First-principles data

| Formula | Space group | Case | Method | Remark | Result |
|---|---|---|---|---|---|
| HFeOSe | Pm | - | r2SCAN | - | ΔHf -0.7 eV per atom |
| Ba2Sr4N3H3 | C2/m | biaxially strained by +0.5% in the (010) plane | r2SCAN | doubtful | hole effective mass (harmonic mean over directions) 1.975 m_0 |
| CdNiO2 | Pmmm | - | r2SCAN | - | electron effective mass m* 0.22 m_0 |
| fluorite-type platinum dialuminide | - | - | BEEF-vdW | - | electronic density of states near the Fermi level (within about 0.2 eV) 0.399 states/eV per atom; Fermi-surface average of vF 9.968 10⁵ m/s |